Computed values

formula & space group & functional & elastic Debye temperature θD [K] \\
\hline
W2RuNi & I4/mmm, #139 & PBEsol & 410.8 \\
WTiV2C4 & Pmm2, #25 & PBEsol & 569.6 \\
Ta2AuAl & P4/mmm, #123 & HSE06 & 305.6 \\
NaIrSe2 & P-3m1, #164 & PBEsol & 254.6 \\
V6NbMo & Amm2, #38 & PBEsol & 320.1 \\
TaTi3Au2 & Amm2, #38 & HSE06 & 265.8 \\
Ga2TaBiO8 & Cmmm, #65 & PBEsol & 492.8 \\
BeZnSi2P4 & I-4, #82 & PBEsol & 576.8 \\
cesium tetrachlorozincate (Cs2ZnCl4) & I4/mmm, #139 & PBEsol & 158.0 \\
Ni3Sb & I4/mmm, #139 & PBEsol & 354.4 \\
Na2GeTeO6 & R-3, #148 & PBEsol & 600.9 \\
Cs2BaH4 & I4/mmm, #139 & PBEsol & 153.5 \\
TiTaWAg & P4mm, #99 & PBEsol & 261.2 \\
In3PAsSb & C222_1, #20 & PET-OMAD-S (machine-learned potential) & 227.3 \\
Au3SnBiSb & Cmcm & MACE-MPA-0 (machine-learned potential) & 114.1 \\
AgCu2Sn & Amm2, #38 & PBEsol & 263.0 \\